First-principles data

Formula & Case & Theory & Remark & Result \\
\hline
GaSb & O-for-Sb substitution, spin state with total moment 0 μB for defect charge +1 and 1 μB for defect charge 0 & r²SCAN & one charge is never the lowest (negative U); such barriers missed their lab check, and real ones can be far lower & classical electron capture barrier at charge +1 from the configuration coordinate diagram 0.00 eV; nonradiative electron capture barrier in the Marcus approximation, charge state +1 before capture 0.01 eV; classical thermal barrier for hole capture from the 1D configuration-coordinate model, starting charge state 0 0.00 eV; activation barrier for capture of a hole at charge 0, Marcus model 0.00 eV \\
SH/H-terminated Ge(100)-(2×1) (one of each per dimer, all SH on the same side of the dimer row) & Hf atom (in Cl3Hf; bonded to 3 Cl, and to 2 S of the surface) of the adsorbed product of the step S-H* + HfCl4 → S-HfCl3* + HCl, 0.78 nm⁻² coverage & r2SCAN ΔSCF on r2SCAN+rVV10 geometries & its lab check passed, but had no case like this; its calibration, in a metal, may not carry over; the product may have lower forms; less sure, as electrons probably drifted into a level that the hole pulls down; less sure for a transition metal in a compound & Hf 4f7/2 BE (vs. E_vac of the adsorbate-free surface, one-point calibration to experiment) 21.75 eV \\